{"formula": "orthorhombic As₃In₄P", "sg": "Pmm2, No. 25", "xc": "PET-OMat-S (machine-learned potential)", "volume [Å³/atom]": 29}